Calculated properties

gas-phase reaction Zr(N(CH3)2)4 + SiH3OH → Zr(N(CH3)2)3(OSiH3) + HN(CH3)2, second reactant: a molecular model of a lone silanol, in its smallest model; surface modeled: silica
functional: ωB97X-D3(BJ)
Zr–N bond distance (reacting bond, first reactant): 2.05 angstrom
Mayer's bond order for the reacting zirconium-nitrogen bond in the first-listed reactant: 0.90
q_Hirshfeld(Zr) in the first reactant: 0.67 e
H–O bond length (reacting bond, second reactant): 0.96 angstrom
Mayer bond order of the reacting H-O bond in the second reactant: 0.94

the gas-phase reaction Zr(N(CH3)2)4 + cyclo[OSiH2OSiH2] → Zr(OSiH2OSiH2N(CH3)2)(N(CH3)2)3, second reactant: a molecular model of a siloxane ring of two Si; surface modeled: silica
functional: ωB97X-D3(BJ)
remark: the new group bends back onto the metal, which a surface may not allow
internuclear distance R(Zr-N) of the ruptured bond in the reaction product: 2.62 angstrom
Mayer bond order of the broken Zr-N bond in the product: 0.17
length of the new zirconium–oxygen bond in the reaction product: 2.02 angstrom
Mayer bond order of the product's new zirconium–oxygen bond: 0.75
length of the new silicon–nitrogen bond in the reaction product: 1.76 angstrom
Mayer bond order of the product's new silicon–nitrogen bond: 0.93

gaseous Zr(NMe2)(OH)3, name: (dimethylamido)trihydroxozirconium
functional: ωB97X-D3(BJ)
Zr–N interatomic distance: 2.030 angstrom
Zr–O interatomic distance (central atom to ligand): 1.950 angstrom
smallest angle between Zr–N and Zr–O bonds at the same Zr atom: 107 deg
∠(N–Zr–O)_max: 110 deg
smallest ∠(O–Zr–O): 109 deg
θ_max(O–Zr–O): 115 deg

gaseous Zr(NMe2)2(OH)⁻, singlet, anion of: bis(dimethylamido)(hydroxo)zirconium
functional: ωB97X-D3(BJ)
Zr–N interatomic distance (central atom to ligand): 2.075 angstrom
Zr–O interatomic distance: 1.992 angstrom
N–Zr–N angle: 119 deg
θ_N-Zr-O: 119 deg

gas-phase reaction Zr(N(CH3)2)4 + cyclo[NHSiH2NHSiH2] → Zr(cyclo[NSiH2NHSiH2])(N(CH3)2)3 + HN(CH3)2, second reactant: a molecular model of a silazane ring of two Si; surface modeled: silicon nitride
functional: ωB97X-D3(BJ)
d(Zr–N) of the new bond in the first product: 2.07 angstrom
Zr-N Mayer BO (bond formed, product 1): 0.83
Hirshfeld stockholder charge on the first product's zirconium atom: 0.69 e
H-N distance (new bond, second product): 1.01 angstrom
Mayer bond index for the H-N bond formed in the second product: 0.98

gaseous Zr(NHMe)(OMe)3
functional: PBE0-D3(BJ)
Zr-N bond length (central atom to ligand): 2.045 angstrom
Zr-O bond length (central atom to ligand): 1.925 angstrom
intrinsic atomic orbital partial charge on the central zirconium: 1.57 e
Q_Bader of the central Zr: 2.59 e

gaseous Zr(NMe2)(OH), name: (dimethylamido)(hydroxo)zirconium
functional: ωB97X-D3(BJ)
remark: a ground state's spin is unsure
Zr–N interatomic distance: 2.007 angstrom
Zr–O interatomic distance: 1.922 angstrom
θ_N-Zr-O: 127 deg

product complex of the gas-phase reaction Zr(N(CH3)2)4 + Si(NH2)4 → Zr(NHSi(NH2)3)(N(CH3)2)3 + HN(CH3)2, singlet; second reactant: a molecular model of an amino group; surface modeled: silicon nitride
functional: ωB97X-D3(BJ)
Zr–N separation for the bond that undergoes scission in the reaction: 2.50 angstrom
Mayer bond order of the reaction's scissile Zr–N bond: 0.27
H–N separation for the bond that undergoes scission in the reaction: 2.78 angstrom
Mayer bond order of the reaction's scissile H–N bond: 0.00
Zr-N bond distance (bond that forms during the reaction): 2.17 angstrom
Mayer bond index of the Zr-N bond that the reaction creates: 0.77

transition state of the gas-phase reaction Zr(N(CH3)2)4 + cyclo[NHSiH2NHSiH2] → Zr(cyclo[NSiH2NHSiH2])(N(CH3)2)3 + HN(CH3)2, singlet path; second reactant: a molecular model of a silazane ring of two Si; surface modeled: silicon nitride
functional: ωB97X-D3(BJ)
bond-breaking Zr···N distance: 2.24 angstrom
bond order (Mayer) of the Zr–N bond undergoing cleavage: 0.57
bond-breaking H···N distance: 1.22 angstrom
bond order (Mayer) of the H–N bond undergoing cleavage: 0.50
forming Zr–N bond length: 2.36 angstrom
Zr–N Mayer bond order (forming bond): 0.40